First-principles data

1. PdPt5Y4 (C2/m, no. 12): r2SCAN ε′(633 nm) 2.0, imaginary dielectric function ε2(633 nm) 17
2. FeNiP (P4/nmm): r2SCAN ε′(633 nm) 1.9, imaginary dielectric function ε2(633 nm) 24
3. AlIn3 (P4/mmm, no. 123): r2SCAN ε′(633 nm) -49, imaginary dielectric function ε2(633 nm) 14
4. Au4InSr3 (Immm, no. 71): r2SCAN ε′(633 nm) -5.5, imaginary dielectric function ε2(633 nm) 7.4